| compound | symmetry | method | atomic volume [Å3/atom] |
|---|---|---|---|
| WCuAl | P4/nmm | MACE-MPA-0 (machine-learned potential) | 14.5 |